Calculated properties

Formula  Symmetry  System  Theory  Remark  Result
hexagonal lanthanum oxide  P-3m1  carbon substituting for oxygen (C_O), total magnetic moment 0 μB for q = +4 and 1 μB for q = +3, metastable configuration at q = +3  HISS  it has rearranged away from the named sites; one charge is never the lowest (negative U); this method missed its lab check  (+4/+3) charge transition level above the VBM 3.84 eV; (+4/+3) charge transition level below the CBM 2.05 eV
cubic ordered AlSb0.125As0.875  F-43m  rhodium substituting for aluminum (Rh_Al), ordered alloy, 16e site, 3 As + 1 Sb neighbours at a mean 2.49 Å  G₀W₀@r2SCAN + r2SCAN relaxation energies  less sure for a partly filled d or f shell; a charge may not be stable; not converged with the cell's size; not checked against measurements  (+2/+1) charge transition level above the VBM 0.21 eV
wurtzite aluminum nitride  -  titanium–scandium defect pair (Ti_Al–Sc_Al), most stable geometry for each charge state  hybrid DFT (HSE06)  not checked against measurements  (+1/0) charge transition level above the VBM 3.53 eV; pressure coefficient of the (+1/0) transition level relative to the valence band maximum 12 meV/GPa; d[EC − ε(+1/0)]/dP 32 meV/GPa
Al7BN8  Cm  C on N's site, an ordered alloy, on the 2a site with 1 B + 3 Al neighbours at a mean 1.83 Å  hybrid DFT (HSE06)  an unsure finite-size correction; the host's gap may be too narrow; not checked against measurements  (+5/+3) charge transition level above the VBM 0.43 eV; (+5/+3) charge transition level below the CBM 4.62 eV
antiferroelectric lead zirconate  -  germanium substituting for zirconium (Ge_Zr)  hybrid DFT (HSE06)  the carriers may be the host's own; a charge may not be stable; the host's gap is unsure  (+3/0) charge transition level above the VBM 0.48 eV; (+3/0) charge transition level below the CBM 3.45 eV
interstitial Nb in a-SiN:H with 20 at.% H  -  mean over the most stable site of each cell  DFT (r2SCAN)  not checked against measurements; the glass is a bond-switching model  (+2/+1) charge transition level above the VBM 0.86 eV; (+1/0) charge transition level above the VBM 1.97 eV
monoclinic HfO2  P21/c  Ba on Hf's site next to interstitial H, net spin 0 μB at charge +1 and 1 μB at charge 0  hybrid DFT (HSE06)  one charge is never the lowest (negative U)  (+1/0) charge transition level above the VBM 1.48 eV; (+1/0) charge transition level below the CBM 4.24 eV
4H-silicon carbide  -  vanadium substituting for silicon neighboring a silicon antisite on the carbon site, most stable geometry for each charge state  hybrid DFT (HSE06)  not checked against measurements  (+1/0) charge transition level above the VBM 1.38 eV; pressure coefficient of the (+1/0) transition level relative to the valence band maximum 11 meV/GPa; d[EC − ε(+1/0)]/dP -9 meV/GPa
cubic magnesium oxide  Fm-3m  vanadium substituting for magnesium, net spin moment: 2 μB for charge +1, 3 μB for charge 0  HISS  this method missed its lab check  (+1/0) charge transition level above the VBM 4.18 eV; (+1/0) charge transition level below the CBM 3.64 eV
alpha-quartz silica  -  hydrogen–vacancy defect pair (H_i–V_O), net spin moment: 0 μB for charge +3, 1 μB for charge +2  DD-r2SCAN  one charge is never the lowest (negative U); the pair isn't bound at some charges; an unsure charge correction  (+3/+2) charge transition level above the VBM 4.84 eV; (+3/+2) charge transition level below the CBM 5.74 eV
wurtzite gallium nitride  P63mc  vacancy–zinc defect pair (V_Ga–Zn_Ga), net spin moment: 1 μB for charge +1, 0 μB for charge 0  DD-r2SCAN  the same atoms are lower as another defect  (+1/0) charge transition level above the VBM 1.40 eV; (+1/0) charge transition level below the CBM 2.29 eV
zinc-blende ZnS  F-43m  Ge on Zn's site, net spin 1 μB at charge +1 and 0 μB at charge 0  HISS  this method missed its lab check  (+1/0) charge transition level above the VBM 1.98 eV; (+1/0) charge transition level below the CBM 1.94 eV
quartz-type germanium dioxide  -  nitrogen substituting for oxygen (N_O), net spin moment: 1 μB for charge 0, 0 μB for charge -1  DFT (r2SCAN)  this method missed its lab check  (0/-1) charge transition level above the VBM 2.62 eV; (0/-1) charge transition level below the CBM 1.59 eV
tetragonal ordered Mg0.5Zn0.5Se  P-4m2  rhenium substituting for magnesium (Re_Mg), alloy with ordered site occupancies  r2SCAN+rVV10 with HSE06 band edges  spin-orbit coupling matters here, and is left out; less sure for a partly filled d or f shell; the host's gap may be too narrow  (+2/+1) charge transition level above the VBM 0.97 eV; (+2/+1) charge transition level below the CBM 1.98 eV
zinc-blende Si0.5Ge0.5  -  oxygen–vacancy defect pair (O_i–V_Si), alloy with ordered site occupancy, spin-only moment 0 μ_B at charge state 0, 1 μ_B at charge state -1  hybrid DFT (HSE06)  the same atoms are lower as another defect  (0/-1) charge transition level above the VBM 0.51 eV; (0/-1) charge transition level below the CBM 0.58 eV
Ca_W defect in a free-standing 2H-WS2 monolayer  -  -  hybrid DFT (HSE06)  depends on the cell's size; a charge is only barely stable; such values missed their lab check  (+1/0) charge transition level above the VBM 0.04 eV; (+1/0) charge transition level below the CBM 2.32 eV; ε(+1/0) − E_vac -6.07 eV